{"formula": "CSi", "sg": "#186", "case": "Cl_C at the C core of the basal-plane 90° Shockley partial dislocation, 4H polytype, Burgers vector 1/3⟨1-100⟩, line along ⟨11-20⟩, glide plane (0001), core structure: glide set, with the single-period reconstruction, one defect per 12.3 Å of line", "xc": "DFT-r2SCAN", "distance from Cl to its nearest atom (in the bulk, charge +3) [Å]": 2.28, "Löwdin charge of Cl (in the bulk, charge +3) [e]": 0.12}